ordered ZnSe0.5Te0.5 in P3m1 / PBE / heat of formation: -0.56 eV atom⁻¹
BaV3O8 in P21/m / PBE+U / heat of formation: -2.64 eV atom⁻¹
Sr2TiRuO6 in P4/mmm / rVV10 / heat of formation: -2.70 eV atom⁻¹
BaIn2SbP in P63mc / LAK (remark: doubtful: it includes the strain energy of another functional's geometry) / heat of formation: -0.67 eV atom⁻¹
Pt3Zn3AlSi in Amm2 / PW91 (remark: doubtful: it includes the strain energy of another functional's geometry) / heat of formation: -0.51 eV atom⁻¹
W4Mo3N7 in P3m1 / PBE (remark: doubtful: it includes the strain energy of another functional's geometry) / heat of formation: -0.20 eV atom⁻¹
KLaSn2Se6 in P4/mmm / PET-OMAD-S (machine-learned potential) / heat of formation: -0.71 eV atom⁻¹
ordered CoSi0.25Ge0.75 in Pm / r²SCAN / heat of formation: -0.15 eV atom⁻¹
Zn3Ge3P4I4 in Imm2 / PBE / heat of formation: 0.00 eV atom⁻¹
Sc6Se2Te7 in C2/m / r²SCAN+D3(BJ) / heat of formation: -1.51 eV atom⁻¹
CsLi6BiO6 in R-3m / revPBE+D3(BJ) (remark: doubtful: it includes the strain energy of another functional's geometry) / heat of formation: -1.73 eV atom⁻¹
TiNiSi4 in F222 / LAK (remark: doubtful: it includes the strain energy of another functional's geometry) / heat of formation: 0.00 eV atom⁻¹
Li7TiO6 in R3 / r²SCAN (remark: doubtful: it includes the strain energy of another functional's geometry) / heat of formation: -2.25 eV atom⁻¹
V3AgZn8 in P4/mmm / MACE-MPA-0 (machine-learned potential) / heat of formation: 0.04 eV atom⁻¹
Mo3NbS8 in P-6m2 / r²SCAN+D3(BJ) / heat of formation: -1.09 eV atom⁻¹
Ge5Sn in I-4m2 / r²SCAN / heat of formation: 0.04 eV atom⁻¹
GaAlNP in P3m1 / r²SCAN+rVV10 / heat of formation: -0.51 eV atom⁻¹
ordered In0.4Ga0.4Al0.2As in R3m / PET-MAD-S 1.6 (machine-learned potential) / heat of formation: -0.43 eV atom⁻¹
Sc2AuZnGe2 in Pmm2 / vdW-DF / heat of formation: -0.49 eV atom⁻¹
AlMoCo4 in F-43m / PET-OMat-S (machine-learned potential) / heat of formation: -0.07 eV atom⁻¹
Fe2AsCl in P-6m2 / PET-OMat-S (machine-learned potential) / heat of formation: -0.03 eV atom⁻¹
HfCrN2 in P-6 / MS2 (remark: doubtful: it includes the strain energy of another functional's geometry) / heat of formation: -0.98 eV atom⁻¹
ordered In0.5Ga0.25Al0.25As in R3m / SevenNet-l3i5 (machine-learned potential) / heat of formation: -0.31 eV atom⁻¹
NbSnSSe3 in P3m1 / optB88-vdW / heat of formation: -0.47 eV atom⁻¹
ScNi2In2 in P4/nmm / PBE / heat of formation: -0.12 eV atom⁻¹
MoIrCoNi in Pmmm / PBE / heat of formation: -0.07 eV atom⁻¹
AsTaO4 in Cmmm, relaxed from P-1 / MACE-MPA-0+D3(BJ) (machine-learned potential) / heat of formation: -2.15 eV atom⁻¹
In5NAs4 in Cm / LAK (remark: doubtful: it includes the strain energy of another functional's geometry) / heat of formation: -0.31 eV atom⁻¹
Ag3CrO3 in P42/mnm / PBE+U / heat of formation: -0.77 eV atom⁻¹
Mn4Ta2O9 in P-3c1 / PBE+U / heat of formation: -2.68 eV atom⁻¹
ordered PbHf0.5Zr0.5O3 in P4/mmm / PBE / heat of formation: -2.51 eV atom⁻¹
HfTaNb2N4 in P4/mmm / WC (remark: doubtful: it includes the strain energy of another functional's geometry) / heat of formation: -1.34 eV atom⁻¹